[DFT-PBEsol] Ta5HfC3Si3 (Cm): Hf-site bond length averaged over the 2 nearest neighbours = 2.196 Å